DFT results

harmonic transition-state theory on r2SCAN+rVV10//rev-vdW-DF2 run on the reaction SiHOC(CF3)(CHC(CF3)(O))* → SiOC(CF3)(CHC(CF3)(O))* + H* on Rh(111) (remark: the same calculation in rev-vdW-DF2 missed its lab check on barriers; the slab's lower magnetic state isn't used) finished: log10 k_fwd (s⁻¹) at 200 °C = 12.6, log10 k_fwd (s⁻¹) at 300 °C = 12.7, log10 k_fwd (s⁻¹) at 400 °C = 12.8, log10 of the reverse reaction rate per site in s⁻¹ at unit coverages and 300 °C = 10.4
r2SCAN with semicore states run on In-Ga-Zn oxide (amorphous, 1:1:2 metal atomic ratio), Zn atom (bonded to 5 O at 2.05 to 2.31 Å), quenched structure 5, no defects (remark: such values missed their lab check; a learned potential made the glass) finished: zinc-67 quadrupolar coupling C_Q = -16.0 MHz
r2SCAN+rVV10 run on HfCp(NMe2)3 adsorbed on bare NiAl(110), coverage 1.08 per nm², intact finished: energy cost of deforming the surface to its adsorbed geometry = 0.45 eV, adsorbate preparation energy = 0.89 eV, interaction energy (E_int) of the distorted fragments, adsorbate and surface = -2.50 eV, non-local dispersion part of the adsorption energy = -0.85 eV
HSE06 hybrid DFT run on diamond (C), interstitial copper atom, at the global minimum of its migration energy profile (remark: a rival form or path lies close; the same calculation in r2SCAN missed its lab check) finished: Ω_rel at q = 0 = 16.4 Å3